{"compound": "Cl-covered Ge(001)-2×1", "system": "neutral Se atom on Ge's site, 1.28 nm² cell", "method": "r2SCAN+rVV10", "average bond distance ⟨r⟩ to the surrounding host atoms for Se in the second atomic plane [angstrom]": 2.60, "average length of the Se–host bonds in the third atomic layer, in the trough between dimer rows [angstrom]": 2.63, "mean Se–host bond length in the fourth atomic layer (between the dimer rows) [angstrom]": 2.62, "mean Se–host bond length in the fourth atomic layer (under a dimer row) [angstrom]": 2.58, "average Se–host bond length for Se in the sixth atomic layer [angstrom]": 2.61, "mean Se–host bond distance at a ninth-layer site [angstrom]": 2.61}